Sc3N2 (P-3m1) was studied in r2SCAN, where its unit cell dimension a equals 3.211 angstrom and its length of lattice vector c equals 7.920 angstrom.
Within r2SCAN, Sn substituting for Ga (site 2 of 3) in MgLa2Zn3Ga4 (C222) (1 in 12) is found to have a unit cell dimension a of 6.157 angstrom, a cell parameter along the b axis of 6.169 angstrom, a length of lattice vector c of 10.82 angstrom, an average bond length at the dopant site (4 nearest neighbors) of 2.704 angstrom and a relative variation of the volume per atom of 1.431 %.
Within r2SCAN, Li substituting for Ga in Ca3Mg2Ga (C2/m) (1 in 6) is found to have a unit cell dimension a of 5.416 angstrom, a cell parameter along the b axis of 16.31 angstrom, a length of lattice vector c of 7.855 angstrom, an average bond length at the dopant site (14 nearest neighbors) of 3.571 angstrom and a relative variation of the volume per atom of 1.450 %.
Within PBEsol, orthorhombic GdCuO3 (Pnma) is found to have a unit cell dimension a of 6.236 angstrom, a cell parameter along the b axis of 6.997 angstrom, a length of lattice vector c of 5.225 angstrom, a theoretical density of 7.830 g/cm³, a ⟨d_NN⟩ of 1.945 angstrom and a minimum distance between any two atoms of 1.842 angstrom.